Computed values

1. Nb5As2P3 [P-6m2]: r2SCAN+SOC formation energy from the elements -0.98 eV per atom
2. MgCdZnSe3 [Imm2]: GGA-PBEsol softest optical mode frequency at q = 0 (negative if unstable) 44.95 cm-1